Zr5Sn2Si in I4/mcm; r²SCAN; average volume per atom: 21.2 Å^3/atom
CuIn$_{2}$SbF$_{14}$ in #2; HSE06+D3; average volume per atom: 14.6 Å^3/atom